{"formula": "wurtzite AlN", "sg": "P63mc, #186", "case": "Zn_Al–Li_Al complex, charge-state-specific ground-state geometry", "xc": "r²SCAN", "remark": "the pair may not be bound; not checked against measurements", "lowest principal elastic dipole moment at charge -2 and EF = Ev (positive sign: defect expands the lattice) [eV]": -5.5, "middle of the three eigenvalues of the elastic dipole P, charge state q = -2, Fermi level pinned at the VBM, P > 0 for expansion [eV]": 18.8, "P_max(q = -2, EF = E_VBM), largest eigenvalue of the elastic dipole tensor (positive = expansion) [eV]": 19.0}